First-principles data

compound; space group; system; functional; remark; d_min(Hf–O), q = +1 [Å]; off-centre displacement of the Hf atom at charge +1 [Å]
rhombohedral LaAlO3; R-3c; Hf on Al's site; HSE06 hybrid DFT; this charge state isn't settled; 2.02; 0.00